Computed values

* tetragonal Sc2Pt8P (space group #123): SevenNet-l3i5 (machine-learned potential) B_0 193 GPa
* rhombohedral KGdTe2 (space group #166): MACE-MPA-0 (machine-learned potential) B_0 27 GPa
* orthorhombic TaNbRu3 (space group #65): PET-MAD-S 1.6 (machine-learned potential) B_0 202 GPa
* trigonal CoAuPd4Sn6 (space group #164): MACE-MPA-0 (machine-learned potential) B_0 90 GPa
* tetragonal HfMgTi2P2 (space group #107): DFT-r2SCAN B_0 129 GPa
* monoclinic Mn16SnGe (space group #12): PET-OMat-S (machine-learned potential) B_0 153 GPa
* rhombohedral Ti3NiTe6 (space group #148): PET-OMat-S (machine-learned potential) B_0 52 GPa
* wurtzite-derived Mg2PN3: PET-MAD-S 1.6 (machine-learned potential) B_0 153 GPa
* RuPN (space group P21/c): PET-OMat-S (machine-learned potential) B_0 223 GPa
* orthorhombic Ru2Cu7 (space group #71): MACE-MPA-0 (machine-learned potential) B_0 151 GPa
* orthorhombic Hf3AlN (space group #63): DFT-r2SCAN B_0 163 GPa; vs experimental value: Hf3AlN (phase not stated): bulk modulus = 149 GPa (ceramic)
* IrBiTe (space group Pmn21): MACE-MPA-0 (machine-learned potential) B_0 108 GPa